{"formula": "Hf2MoSiC4", "sg": "P3m1", "case": "+1.5% uniaxial strain along [1-100]", "xc": "r2SCAN-L", "volume [Å³/atom]": 13.8}